Calculated properties

According to hybrid DFT (HSE06), Ca2VN3 [C2/c] has a frequency of the lowest Γ-point optical mode (negative values denote imaginary frequencies) of -289.3 cm^-1.
At the DFT (PBEsol) level, Au5GeSb [P4/mmm] shows a frequency of the lowest Γ-point optical mode (negative values denote imaginary frequencies) of 20.03 cm^-1, a phonon-limited basal-plane resistivity at 300 K of 24.19 μΩ·cm, a phonon-limited resistivity along the c axis at 300 K of 48.23 μΩ·cm, a total EPC strength λ of 0.628 and an electronic mean free path ℓ at 300 K of 6.134 nm.
At the SevenNet-0 (machine-learned potential) level, Mg2Cd3Se3Te2 [R3m] (uniaxial [0001] strain of -2.4%) shows a frequency of the lowest Γ-point optical mode (negative values denote imaginary frequencies) of 22.81 cm^-1.
At the DFT (PBEsol) level, Ag2O3 [Fdd2] (biaxially strained by -2% in the (100) plane) shows a frequency of the lowest Γ-point optical mode (negative values denote imaginary frequencies) of 104.9 cm^-1.
At the DFT (PBEsol) level, BaCaAg2AsP [C2/m] shows a frequency of the lowest Γ-point optical mode (negative values denote imaginary frequencies) of 43.89 cm^-1.
According to PET-OMat-S (machine-learned potential), V6Sn2O [Fm-3m] has a frequency of the lowest Γ-point optical mode (negative values denote imaginary frequencies) of 105.2 cm^-1.
According to WC, CdGaAsS [R3m] has a frequency of the lowest Γ-point optical mode (negative values denote imaginary frequencies) of 49.44 cm^-1.
According to hybrid DFT (HSE06), CdZrNi2 [P4/mmm] has a frequency of the lowest Γ-point optical mode (negative values denote imaginary frequencies) of 91.12 cm^-1.